| Crystal | Symmetry | System | Theory | Result |
|---|---|---|---|---|
| V4O2NH | Pm | - | r2SCAN meta-GGA | atomic volume 9 Å3/atom |
| Mn1 Pb4 S5 | Pmmn, no. 59 | - | r2SCAN meta-GGA | calculated minimum vertical gap between the valence and conduction bands 0.93 eV |
| N1 Na2 Ni1 | P-3m1, no. 164 | - | r2SCAN meta-GGA | formation energy from the elements -0.2 eV atom⁻¹ |
| Ce1 Mg1 Si2 Te6 | R3, no. 146 | - | r2SCAN meta-GGA | calculated band gap 0.6 eV |
| Ni2 P4 Zr9 | P4/mbm, no. 127 | - | r2SCAN meta-GGA | formation energy from the elements -1.1 eV atom⁻¹ |
| La5 O11 Re2 | P1, no. 1 | - | r2SCAN meta-GGA | largest atomic magnetic moment 0.22 Bohr magnetons; saturation magnetization 0.00 T; energy advantage of parallel spin alignment over the best alternative arrangement -2 meV per magnetic atom |
| Ag3 Na2 O8 Sb1 | R-3, no. 148 | - | r2SCAN meta-GGA | formation energy from the elements -0.9 eV atom⁻¹ |
| B1 Fe1 Re1 | Pnma, no. 62 | no spin | r2SCAN meta-GGA | incompressibility 379 GPa |